{"formula": "Ru2Ni", "sg": "No. 164", "xc": "PET-OMat-S (machine-learned potential)", "elastic constant C44 [GPa]": 108.7, "Poisson's ratio (Hill average)": 0.280, "longitudinal speed of sound in a polycrystal [km/s]": 6.123, "transverse speed of sound in a polycrystal [km/s]": 3.384, "elastic Debye temperature [K]": 477.4}
{"formula": "RbBiSe2", "sg": "No. 166", "xc": "PET-OMat-S (machine-learned potential)", "elastic constant C44 [GPa]": 19.78, "Poisson's ratio (Hill average)": 0.256, "longitudinal speed of sound in a polycrystal [km/s]": 3.132, "transverse speed of sound in a polycrystal [km/s]": 1.793, "elastic Debye temperature [K]": 184.9}
{"formula": "YSc3In2N6", "sg": "P3m1", "xc": "PET-OMat-S (machine-learned potential)", "elastic constant C44 [GPa]": 98.82, "Poisson's ratio (Hill average)": 0.238, "longitudinal speed of sound in a polycrystal [km/s]": 7.409, "transverse speed of sound in a polycrystal [km/s]": 4.345, "elastic Debye temperature [K]": 617.2}
{"formula": "LaPdPb2Si", "sg": "I4mm", "xc": "PET-MAD-S 1.6 (machine-learned potential)", "elastic constant C44 [GPa]": 17.24, "Poisson's ratio (Hill average)": 0.398, "longitudinal speed of sound in a polycrystal [km/s]": 3.232, "transverse speed of sound in a polycrystal [km/s]": 1.331, "elastic Debye temperature [K]": 154.2}